- LaCeY₂N₄ [P2/m]: r2SCAN meta-GGA V/N 16.1 A^3/atom
- Na2Ga2GeSe6 [Fdd2]: r2SCAN+rVV10 conduction-band effective mass along c 0.32 m₀, conduction-band effective mass along a 0.37 m₀, conduction-band effective mass along b 0.40 m₀
- SrAs₂ [Pnma]: r2SCAN+rVV10 solar-weighted absorptance of an optically thick sample 66 %, daylight transmission at 10 nm thickness 42 %, width of the hyperbolic frequency range 0.00 eV, interband ε2 averaged over 800–2500 nm 6.9
- L12 YAl₃: r2SCAN meta-GGA Fermi-level density of states 0.27 per eV per atom
- Ca4Mn4O11 [P21]: r2SCAN+U ΔE to next VB (same spin) 0.01 eV
- AgBiCo₂F₈ [Cmmm]: HSE06 hybrid DFT largest unsigned sphere-projected magnetic moment among cobalt sites 2.64 μ_B
- ScIrZnGa [F4̄3m]: r2SCAN meta-GGA V/N 15.1 A^3/atom
- AgPdF₆ [P1̄]: r2SCAN meta-GGA magnetization 0.11 T
- La₂Mg₄CuAg [Amm2]: r2SCAN meta-GGA absorption cross section per particle volume (C_abs/V) for a small sphere immersed in water, 400 to 700 nm 22 μm²/μm³, absorption cross section per particle volume (C_abs/V) for a small sphere immersed in water, 700 to 1350 nm 4.2 μm²/μm³
- LaNiCu [P6̄m2]: r2SCAN meta-GGA (remark: metallic, and in good metals electrons carry most of the heat) bulk-to-shear modulus ratio 5.60, speed of longitudinal sound waves 3.73 km s⁻¹, transverse acoustic velocity 1.42 km s⁻¹, average sound velocity 1.61 km s⁻¹, Debye temperature 177 K, κph,min 0.50 W m-1 K-1
- ordered Ba₀.₅Ca₀.₅Ga [Cmcm]: r2SCAN meta-GGA Bader partial charge averaged over Ba sites 1.05 e, Bader partial charge averaged over Ca sites 0.72 e, Bader partial charge averaged over Ga sites -0.88 e
- KNaHfF₆ [P3̄1c]: r2SCAN meta-GGA average volume of potassium atoms by Bader partitioning 20.9 Å3, average volume of sodium atoms by Bader partitioning 8.2 Å3, average volume of hafnium atoms by Bader partitioning 9.8 Å3, average volume of fluorine atoms by Bader partitioning 18.5 Å3
- RuO2 [Pbcn]: r2SCAN meta-GGA R at λ = 450 nm 25 %, R at λ = 550 nm 31 %, R at λ = 633 nm 51 %, R at λ = 650 nm 54 %
- MnCuZn₂ [Fm3̄m]: r2SCAN meta-GGA (remark: metallic, and in good metals electrons carry most of the heat) bulk-to-shear modulus ratio 3.05, speed of longitudinal sound waves 4.58 km s⁻¹, transverse acoustic velocity 2.19 km s⁻¹, average sound velocity 2.46 km s⁻¹, Debye temperature 309 K, κph,min 0.89 W m-1 K-1
- NbFeSn₂ [I4mm]: r2SCAN meta-GGA density of states at the Fermi level with spin-orbit coupling 0.54 per eV per atom
- C14H18Br2I2N2 [P-1]: r2SCAN+rVV10 G 4.9 GPa, E 12.6 GPa, Poisson coefficient 0.29, ρ 2.32 g/cm³, bulk modulus 8.6 GPa, universal elastic anisotropy (AU) 11
- Sc8ZrN6 [R-3]: r2SCAN meta-GGA real part of the relative permittivity at 633 nm -3.2, imaginary part of the dielectric function at 633 nm 12
- Zr2CoCuGe2 [P3m1]: r2SCAN meta-GGA V/N 16.0 A^3/atom
- MgSn3Br2Cl6 [C2/m]: HSE06 hybrid DFT calculated VBM–CBM gap 2.80 eV
- NbMnRhGa [F4̄3m]: r2SCAN meta-GGA ε″ (interband, 3 eV) 21, ε″ (interband, 5 eV) 12
- AgGa₃Sn [P2₁/m], 119Sn Mössbauer spectrum: r2SCAN meta-GGA chemical isomer shift of tin relative to SnO₂ or CaSnO₃ 2.47 mm/s, nuclear quadrupole splitting of Sn 0.19 mm/s, zz component of the Sn electric-field-gradient tensor in its principal axis system -2.31 ×10²¹ V/m², tin electric field gradient (EFG) asymmetry parameter 0.21
- RaPdCl₅ [Immm]: r2SCAN+rVV10 energy above hull (E_hull) 0.0 meV atom⁻¹, atomization energy per atom 3.48 eV atom⁻¹, ρ 4.64 g/cm³
- Zr₂Pd₈Si [Immm]: r2SCAN meta-GGA R at λ = 450 nm 51 %, R at λ = 550 nm 52 %, R at λ = 633 nm 49 %, R at λ = 650 nm 49 %
- Sr₂Au₃Al [Pmm2]: r2SCAN meta-GGA width of the hyperbolic frequency range 0.43 eV, interband ε2 averaged over 800–2500 nm 32